DFT results

formula  space group  case  method  remark  result
Sc5Pt4Sn(101)  P4/mmm  12.8 Å slab  DFT-HSE06  doubtful  density of states N(E) averaged over approximately EF ± 0.2 eV 0.471 states/eV per atom
TaNbC2(11-20)  R3m  6.2 Å slab  N12  doubtful: it includes the strain energy of another functional's geometry  surface formation energy 3.46 J m-2
Ti6TlSnC2  Fm-3m  -  DFT-PBEsol  -  formation energy per atom -0.62 eV/atom
Li2BeGe  Imm2  -  DFT-PBEsol  -  lattice parameter along the a axis 4.109 angstrom; unit-cell edge length b 4.110 angstrom; length of lattice vector c 5.810 angstrom; crystal density 3.233 g/cm³; average distance from each atom to its closest neighbor 2.516 angstrom; average nearest-neighbor distance around Ge (CN = 8) 2.516 angstrom